| Compound | Symmetry | System | Method | Remark | Specific surface energy [J/m2] |
|---|---|---|---|---|---|
| Hg5Se3Te2 | Imm2 | (010) surface, 11.1 Å film | Stillinger-Weber (force field) | - | 0.50 |
| SrPbSe₂ | P4/mmm | (110) slab, t_film = 12.3 Å | HSE06 | doubtful | 0.18 |